Simulation summary

Task: estimate the PET-MAD-S 1.6 (machine-learned potential) result for Ta3W2Ru [P3m1].
Answer: compression modulus 207 GPa

Q: What does r²SCAN give for Ga2ZnLa3 [P4/mmm, no. 123]?
A: The compression modulus is 52 GPa.

Q: What does PET-OMat-S (machine-learned potential) give for Mg3K2SiP4 [C222, no. 21]?
A: The compression modulus is 26 GPa.

Q: What does GGA-PBEsol give for Ga2AlMo3Sb3 [Fmm2, no. 42]?
A: The compression modulus is 155 GPa.

Q: What does PET-OMAD-S (machine-learned potential) give for ZrBa6Se8 [Fm-3m, no. 225]?
A: The compression modulus is 38 GPa.

Q: What does GGA-PBEsol give for AlScY4N6 [C2/m, no. 12]?
A: The compression modulus is 179 GPa.

Task: estimate the GGA-PBEsol result for Ba2ZnIn [P4/mmm].
Answer: compression modulus 25 GPa

Q: What does GGA-PBEsol give for BeSr2As2 [Cmc21, no. 36]?
A: The compression modulus is 44 GPa.